diamond-cubic germanium (Fd3̄m), substitutional Be, N_defect = 1e20 cm^-3, charge state -2, free-carrier scattering omitted / r²SCAN + T-matrix and Boltzmann transport (remark: this method missed its lab check on dopants that give free carriers) / relative reduction in κ_ph (300 K) 22 % / additional thermal resistivity at 300 K 4.7 m K/kW
3C-SiC (F-43m), K on C's site, charge +3, no free-carrier scattering, 1e20 defects/cm³ / r²SCAN + T-matrix and Boltzmann transport (remark: this method missed its lab check on dopants that give free carriers; the defect's scattering is probably a little low; may not be converged in the phonon mesh) / relative reduction in κ_ph (300 K) 59 % / additional thermal resistivity at 300 K 2.9 m K/kW
beta-trisilicon tetranitride, Fe interstitial defect, defect conc. 1E20/cm3, q = +1, 3 unpaired e⁻, directional avg., excl. free-carrier scattering / r²SCAN + T-matrix and Boltzmann transport (remark: this method missed its lab check on dopants that give free carriers; the defect's scattering is probably a little low; leaves out scattering by the defect's spin or reorientation; this method makes the pure crystal's conductivity far too high; a defect's relative effect may be much too large) / relative reduction in κ_ph (300 K) 29 %
wurtzite BeO (P63mc), Si on Be's site, neutral, 1e20 defects/cm³, averaged over directions / r²SCAN + T-matrix and Boltzmann transport (remark: this method missed its lab check) / relative reduction in κ_ph (300 K) 65 % / additional thermal resistivity at 300 K 5.2 m K/kW
cubic boron monoarsenide, H substitutional on As, 1×10²⁰ cm⁻³ neutral defects, H displaced from the lattice site after relaxation / PBEsol (partly with r²SCAN force constants) + T-matrix and Boltzmann transport (remark: the same calculation in r2SCAN missed its lab check; from a small supercell, whose images affect the defect strongly) / relative reduction in κ_ph (300 K) 92 % / additional thermal resistivity at 300 K 9.4 m K/kW
zinc-blende gallium monoarsenide, Pd substitutional on Ga, N_defect = 1e20 cm^-3, charge state -1, free-carrier scattering omitted / HSE06 (partly with r²SCAN force constants) + T-matrix and Boltzmann transport (remark: the same calculation in r2SCAN missed its lab check on dopants that give free carriers; the defect's scattering is probably a little low; rough, as its electronic state depends on the k-points; rough, as an atom is too loosely held to be harmonic; the force constants are rough) / relative reduction in κ_ph (300 K) 56 % / additional thermal resistivity at 300 K 27 m K/kW
wurtzite GaN (P63mc), Mo on Ga's site, charge +1, 2 unpaired electrons, no free-carrier scattering, 1e20 defects/cm³, averaged over directions / HSE06 (partly with r²SCAN force constants) + T-matrix and Boltzmann transport (remark: the same calculation in r2SCAN missed its lab check on dopants that give free carriers; the defect's scattering is probably a little low; leaves out scattering by the defect's spin or reorientation; from a small supercell, whose images affect the defect strongly) / relative reduction in κ_ph (300 K) 40 % / additional thermal resistivity at 300 K 2.8 m K/kW
corundum-type gallia, vacant O lattice site, isotropic average, with 1e20 neutral defects per cm³ / PBEsol (partly with r²SCAN force constants) + T-matrix and Boltzmann transport (remark: the same calculation in r2SCAN missed its lab check; may not be converged in the phonon mesh; the change in the bonds probably reaches beyond the atoms calculated; a lower structure may have been missed; this charge state may not be the stable one) / relative reduction in κ_ph (300 K) 12 % / additional thermal resistivity at 300 K 8.6 m K/kW